Calculated properties

With rSCAN, we obtain for TaScCaBaO6 (No. 216) (remark: doubtful: the cell and its end members may not have kept one structure) a mixing enthalpy with respect to Fm-3m Ba2ScTaO6 and Fm-3m Ca2ScTaO6 of 12.88 meV/atom.